| Crystal | Space group | System | Method | Remark | Result |
|---|---|---|---|---|---|
| amorphous In-Zn-O (In:Zn = 1:2) containing one interstitial N₂ molecule | - | EF at the CBM, relative to N₂ gas | DD-PBE0 | a learned potential made the glass; not checked against measurements; without dispersion | formation energy SD over void-adjacent sites (net charge 0) 0.49 eV |
| one Mo atom on free-standing monolayer h-BN with a four-atom hole (one B and its three neighbours) | - | where it lands | r²SCAN+rVV10 | this method missed its lab check | normal distance to the central plane of the 2D layer 0.00 angstrom |
| monoclinic (P21/c) Hf0.5Zr0.5O2 with Al on 3.12% of the cation sites and Ta on 3.12% of the cation sites | - | stress-free, one quasi-random Hf15Zr15AlTaO64 cell | r2SCAN | not checked against measurements | shortest lattice parameter of the pseudocubic cell 5.118 angstrom; intermediate pseudo-cubic cell parameter 5.174 angstrom; longest pseudocubic lattice constant 5.312 angstrom |
| Al-for-Si substitution at the (112)[11̄0] symmetric tilt grain boundary in MoSi₂ with the C11b structure | - | one Si atom replaced by solute per 0.82 nm² of GB, 2.8 Å from the boundary plane | r2SCAN | not checked against measurements | bulk-to-segregation-site energy difference for the solute, substitutional in bulk MoSi₂ as reference (negative = exothermic segregation) -0.10 eV |
| 0.5 ML O(3-fold hollow)/Mo(110)-(2×1) | - | surface Mo atom (bonded to 2 O and 10 Mo, and to O of the adsorbate; 1.1 Å below the adsorbate-free surface's top heavy atom) beside intact adsorbed tBuCOOH, at a coverage of 0.89/nm² | PBEsol ΔSCF on r²SCAN+rVV10 geometries | its lab check passed, but had no case like this | Mo 3d5/2 binding energy (referenced to the Fermi level, calibrated to one measured line) 228.34 eV; Mo 3d5/2 core-level shift with respect to the substrate line 0.45 eV |
| H-passivated AlN(0001), except at the reaction site | - | reaction H2(g) + Cl* → H* + HCl(g) (exchange with a surface group; the molecule's H atom bonds to the surface group's Cl atom, and the rest of the molecule stays on the surface) at a surface Al atom, three-quarters of the surface atoms H-terminated, an adjacent Al among them, A = 1.00 nm² per cell | rev-vdW-DF2//r²SCAN+rVV10 | not checked against measurements | overall reaction energy, from separated reactants to separated products 1.54 eV |
| gaseous Ni(EtCp)2 | - | name: bis(ethylcyclopentadienyl)nickel | r²SCAN-D4//ωB97X-D3(BJ) | the singlet is spin-contaminated, so the true gap is probably about twice this | relative electronic energy of the singlet (triplet = 0) 0.34 eV |
| w-GaN:Y with Y at 8.33% of cation sites | - | (0001) layer biaxially strained by +3%, one Ga₄₄Y₄N₄₈ quasirandom cell, no configurational averaging | r²SCAN+rVV10 | this method missed its lab check | εxx^∞ (x ⊥ c) 5.85; ε∞ parallel to c 5.80 |
| gaseous Ti(OMe)3(OSiMe3) | - | - | PBE0-D3(BJ) | - | shortest Ti-O bond in the coordination sphere of the central atom 1.787 angstrom; longest Ti-O bond length, centre to ligand 1.807 angstrom; IAO net atomic charge on the central titanium atom 1.51 e; QTAIM charge on the central Ti 2.33 e |
| (111) surface of TiN with a full oxygen overlayer where the next nitrogen layer would lie and hydrogen on every third oxygen atom | - | O atom (in C5H14AlO; bonded to H, C and Al; donating an H bond to O) of reacted AlMe2(OiPr) (turned into C5H14AlO (with H from the slab, on O)), at a coverage of 1.08/nm² | PBEsol ΔSCF on r²SCAN+rVV10 geometries | not checked against measurements; an idealized termination; other products may be lower; the hole is probably overscreened in this small cell | core-level O 1s binding-energy shift (relative to O bonded to C and Al in gaseous AlMe2(OiPr), after adding the adsorbate-free surface's work function) 0.28 eV |
| HfN | Fm3̄m | W diffusion by exchange with a vacancy, at a Hf lattice site with a paired Hf vacancy, rich limits bounded by the pure elements or by spontaneously forming vacancies, no competing compounds included | PBEsol on r²SCAN geometries | the same calculation in r2SCAN missed its lab check; diffusion in real samples may be far faster | activation energy of diffusion with equilibrium vacancies, Hf-rich 6.19 eV; activation energy of diffusion with equilibrium vacancies, N-rich 4.30 eV |
| clean Ru(0001) | - | reaction SiMe3Cl → SiMe3* + Cl* (SiMe3Cl = chlorotrimethylsilane), at a gas pressure of 10 Pa, in a 1.01 nm² simulation cell | transition-state theory on rev-vdW-DF2//r²SCAN+rVV10 | this method missed its lab check on sticking probabilities; with estimated vibrations | log10 of the forward rate constant from the adsorbed state (s⁻¹) at 250 °C 6.8 |
| asymmetric 52.2° grain boundary (3 -4 0)/(2 -11 10) (Σ75) in fcc Cu | - | - | PBEsol | not checked against measurements; may depend on the cell's size | grain boundary energy (γgb) 0.97 J m-2 |
| reaction star-C4* → CCC* + C* on Ni-terminated δ-Ni2Si(100) (axes b < a < c) | - | star-C4: three bare carbon atoms around a fourth | r²SCAN+rVV10//rev-vdW-DF2 | not checked against measurements; the surface itself rearranges | reaction energy with each species adsorbed separately -0.28 eV |
| amorphous HfO₂ with 6.7 OH/nm² | - | reaction C3H9OSi* + H* → C3H10OSi at a full inhibitor layer of (dimethylamino)trimethylsilane (bound by SiMe3(NMe2) + H* → SiC3H9* + C2H7N; 2.5 per nm²), A = 1.19 nm² per cell | transition-state theory on optB88-vdW//r²SCAN+rVV10 | r2SCAN+rVV10 missed its lab check on layers' densities and losses; one patch of a glass that a learned potential made | Arrhenius Ea,fwd at 250 °C 0.65 eV; log10 of the forward rate constant in s⁻¹ at 250 °C 6.2; Arrhenius activation energy of the gaseous product's desorption step, 250 °C 1.45 eV; log10 k_des (k_des in s⁻¹) for the gaseous product at 250 °C 4.5 |
| CH3CHCHC(CH3)O adsorbed on Co/Si-terminated CoSi2(110) | - | - | optB88-vdW//rev-vdW-DF2 | the same calculation in rev-vdW-DF2 missed its lab check on binding energies | G_ads (harmonic), 10 Pa, 200 °C -0.67 eV; G_ads (harmonic), 10 Pa, 300 °C -0.35 eV; G_ads (harmonic), 10 Pa, 400 °C -0.04 eV |
| tetragonal P42/nmc HfO₂ with Al substituting 6.25% of the cation sites and charge-compensating vacancies on 1.56% of the O sites | - | in-plane lattice fixed to the polar phase's (001) plane at -2% biaxial strain, most stable orientation of this phase, one Hf₃₀Al₂O₆₃ special quasirandom structure | PBEsol | not checked against measurements; the tetragonal cell is distorted, and is tetragonal only on average | mean high-frequency relative permittivity 5.02 |
| NiSi₂ | Fm3̄m | freestanding 0.61-nm-diameter nanowire oriented along the [100] direction, Ni₄Si₈ per period, 12 atoms in total | PBEsol on rescaled r²SCAN geometries | not checked against measurements; partly reconstructed from the ideal cut; run without spin, though it may be magnetic | per-atom excess energy E_exc vs. bulk (0 K) 0.912 eV atom⁻¹; excess energy normalized by the nominal surface area at 0 K 1.70 J m-2 |
| gas-phase dissociation GaCpCl2⁻ (rearranged) → GaCpCl⁻ (rearranged) + Cl | - | - | ωB97M-V//ωB97X-D3(BJ) | not checked against measurements | ΔE of dissociation at 0 K 2.67 eV |
| amorphous In-Ga-Zn oxide (In:Ga:Zn = 1:1:2) | - | O atom (bonded to 1 In, 1 Ga and 2 Zn; to 1 In, 1 Ga and 1 Zn without the defect; 3.55 Å from the defect) at interstitial H (charge -1; as H on metal; nearest metals Zn at 1.7 Å, Ga at 1.7 Å, Zn at 2.9 Å, Zn at 3.0 Å and In at 3.3 Å) | r2SCAN | not checked against measurements; a learned potential made the glass; usually not the lowest form at this charge; includes a lasting rearrangement of the glass; without the cell's charged background, about 0.2 eV higher per unit of positive charge; with the core hole its sign may differ | initial-state O 1s core-level shift (CLS) from the mean O binding energy in the defect-free film 0.47 eV; O 1s binding energy shift without final-state effects, relative to the same atom in the absence of the defect 0.34 eV |
| CH₃(ads) on Ti₅Si₃(0001) with Si/Ti termination | - | - | RPBE//rev-vdW-DF2 | the same calculation in rev-vdW-DF2 missed its lab check; its magnetic state may differ from rev-vdW-DF2's; the program warned about an electronic state | surface binding energy of the adsorbate, Eb (negative if bound) -2.50 eV; formation energy relative to CH₄(g) and H₂(g) -0.13 eV |
| the reaction CH3N(CH3)CH2CN(CH)CH3* → CH3N(CH2)CH2CN(CH)CH3* + H* on Al/Co-terminated CoAl(110) | - | - | rev-vdW-DF2 | this method missed its lab check | forward barrier Ea,fwd, referenced to the adsorbed reactant 0.65 eV |
| β-Si₃N₄ | - | interstitial H (Hᵢ), charge +1, atom: N with 1 H at 1.08 Å and 3 Si at 1.83 Å, 1.1 Å from the defect | PBEsol ΔSCF on r²SCAN geometries | such values missed their lab check | N 1s binding energy shift with respect to the corresponding site in the pristine bulk 2.11 eV; N 1s BE shift referenced to the mean over N sites in the pristine host 1.83 eV |
| amorphous InZnO_x (In/Zn = 1/1) | - | In atom (bonded to 5 O; 3.86 Å from the defect) at interstitial H (charge -1; as a hydroxyl; nearest metals In at 2.7 Å, In at 2.7 Å, In at 2.9 Å, In at 3.1 Å and Zn at 3.1 Å) | LAK on r²SCAN geometries | such values missed their lab check, which had only other elements; a learned potential made the glass; it may ionize in a larger cell; metals trap two of the electrons, and in HSE06 such forms are almost never as stable as charge +1; includes a lasting rearrangement of the glass | ¹¹⁵In quadrupolar coupling constant C_Q 305 MHz |